{"compound": "Mg2Ge2Se3Te3", "space_group": "No. 8", "method": "r2SCAN", "density of states within about 0.4 eV of the Fermi energy [states/eV per atom]": 0.135}
{"compound": "WCo2Ni", "space_group": "No. 123", "system": "neutral Co vacancy, pure-element reservoirs, 32-atom supercell", "method": "PBEsol", "formation enthalpy [eV]": 2.24}
{"compound": "chalcopyrite ZnSnAs2", "space_group": "No. 122", "method": "LDA", "calculated highest occupied to lowest unoccupied eigenvalue gap [eV]": 0.023}
{"compound": "SrAgGe3", "space_group": "No. 107", "system": "neutral Ag vacancy, periodic cell with 25 atoms", "method": "r2SCAN", "density of states within about 0.4 eV of the Fermi energy [states/eV per atom]": 0.302}
{"compound": "YFeCrSi2", "space_group": "I-4m2", "system": "(100) surface, 7.7 Å film", "method": "WC", "work function [eV]": 3.86}
{"compound": "HfNbN2", "space_group": "No. 57", "system": "neutral Nb on the Hf site, pure-element reservoirs, 32-atom supercell", "method": "r²SCAN+SOC", "remark": "doubtful: it includes the strain energy of another functional's geometry", "formation enthalpy [eV]": 1.18}
{"compound": "CsZnInP2", "space_group": "C2/m", "system": "(100) surface, 13.3 Å film", "method": "HSE06", "mean NN distance [angstrom]": 2.716, "slab thickness between the outermost nuclei [angstrom]": 11.50, "minimum atomic pair distance r_min [angstrom]": 2.484}
{"compound": "VPd3", "space_group": "No. 221", "method": "r²SCAN+rVV10", "density of states within about 0.4 eV of the Fermi energy [states/eV per atom]": 0.892, "spin polarisation of the electronic states near the Fermi level [%]": 55.78, "maximum local spin moment [μ_B]": 1.797}
{"compound": "Ti2CoPd", "space_group": "No. 123", "method": "HISS", "density of states within about 0.4 eV of the Fermi energy [states/eV per atom]": 0.419, "spin polarisation of the electronic states near the Fermi level [%]": 42.38, "maximum local spin moment [μ_B]": 1.747}
{"compound": "TaNi3", "space_group": "No. 223", "system": "Nb incorporated on the Ta sublattice, 1 in every 8 substituted", "method": "LDA", "density of states within about 0.4 eV of the Fermi energy [states/eV per atom]": 0.862}
{"compound": "AgCl", "space_group": "No. 160", "system": "(11-20) facet, film thickness 8.4 Å", "experiment": "AgCl (Fm-3m): ionisation energy = 6 eV (photoemission threshold)", "method": "WC", "ionization energy [eV]": 6.55}
{"compound": "Ge13Si", "space_group": "R3", "system": "P substituting for Ge (site 1 of 5), 3.85% P", "method": "HSE06", "calculated largest energy gap near the Fermi level [eV]": 0.625, "calculated highest occupied to lowest unoccupied eigenvalue gap [eV]": 0.000}
{"compound": "SrMgAu", "space_group": "No. 62", "system": "(001) facet, film thickness 4.5 Å", "method": "MS1", "density of states within about 0.2 eV of the Fermi energy [states/eV per atom]": 0.597}
{"compound": "SrLa2P2N6", "space_group": "No. 2", "system": "neutral P vacancy, pure-element reservoirs, 33-atom supercell", "method": "HSE06", "remark": "doubtful: it includes the strain energy of another functional's geometry", "formation enthalpy [eV]": 5.42}
{"compound": "CoPdAs6", "space_group": "No. 12", "system": "P incorporated on the As sublattice (site 3 of 4), 1 in every 24 substituted", "method": "OFR2", "remark": "doubtful: it includes the strain energy of another functional's geometry", "substitution energy [eV]": -0.03}
{"compound": "Sc3CP", "space_group": "No. 63", "method": "r²SCAN+D3(BJ)", "density of states within about 0.2 eV of the Fermi energy [states/eV per atom]": 0.738}
{"compound": "Si7C2Ge5", "space_group": "C2", "method": "LDA", "calculated largest energy gap near the Fermi level [eV]": 0.475, "calculated highest occupied to lowest unoccupied eigenvalue gap [eV]": 0.475}
{"compound": "PdPtGe", "space_group": "No. 129", "method": "HSE06", "V/N [A^3/atom]": 15.8}
{"compound": "LiMgBN2", "space_group": "No. 119", "system": "neutral Mg vacancy, pure-element reservoirs, 45-atom supercell", "method": "r²SCAN+rVV10", "remark": "doubtful: it includes the strain energy of another functional's geometry", "formation enthalpy [eV]": 7.10}
{"compound": "PtNi2Cu3", "space_group": "No. 6", "method": "PBEsol", "density of states within about 0.4 eV of the Fermi energy [states/eV per atom]": 1.024}
{"compound": "HfRh4Zn2Al", "space_group": "No. 123", "system": "Ge incorporated on the Al sublattice, 1 in every 4 substituted", "method": "HSE06", "density of states within about 0.4 eV of the Fermi energy [states/eV per atom]": 0.156}
{"compound": "4H-SnS2", "system": "Ca incorporated on the Sn sublattice, 1 in every 8 substituted", "method": "rVV10", "a-axis length [angstrom]": 3.795, "lattice constant c [angstrom]": 11.27, "doped-site bond distance d_avg, averaged over the 6 nearest neighbours [angstrom]": 2.747, "lattice volume change on a per-atom basis [%]": -0.999}
{"compound": "Be2In4SiGeN8", "space_group": "No. 38", "method": "SevenNet-0 (machine-learned potential)", "G_VRH [GPa]": 68.98, "E_Hill [GPa]": 179.3, "ω_max(Γ) of the simulation cell [1/cm]": 685.8, "mixing energy relative to BeIn2SiN4 and BeIn2GeN4 in the I-42m structure [meV per atom]": 2.565, "Poisson's ratio (Hill)": 0.300, "polycrystalline longitudinal elastic wave velocity v_l [km s⁻¹]": 6.439}
{"compound": "LaCo2BP", "space_group": "I4mm", "system": "Y substituting for La, 1 in 5", "method": "MS-B86bl", "remark": "doubtful: it includes the strain energy of another functional's geometry", "substitution energy [eV]": -0.03}